- MgZr2N (magnesium zirconium nitride) [R-3m]: PET-OMat-S (machine-learned potential) volume 18.1 Å³/atom
- BiTaO4 [Pnc2]: r2SCAN static dielectric constant 44.6 [expt.: BiTaO4 (phase not stated): static permittivity 43.5 (ceramic, microwave frequency)]
- InAl4P2N3 [R3m]: r2SCAN density 3.601 g/cm³, mean distance to the nearest neighbour 2.001 Å, lattice constant a 3.476 Å, lattice constant c 43.19 Å, mean distance from the N site to its 4 nearest neighbours 2.047 Å
- Mn2FeMoO6 [R3]: HSE06 (remark: doubtful) magnetic moment 1.00 μB/atom
- ScBiS2 (scandium bismuth sulfide) [C2/c], uniaxially strained by -2.4% along [010]: MACE-MPA-0 (machine-learned potential) energy relative to the unstrained cell 2.483 meV/atom, uniaxial stress, positive in tension -1.500 GPa
- InGa2Al2P5 (indium gallium aluminum phosphide) [R3m]: PBEsol (remark: doubtful) static dielectric constant 12.0
- AgGaSTe [I2_12_12_1]: evGW0@r2SCAN calculated smallest direct gap 1.628 eV
- Zr2CuAs4 (zirconium copper arsenide) [P-4m2], +1.5% (001) biaxial strain, out-of-plane dimension fixed: HISS calculated band gap 0.00 eV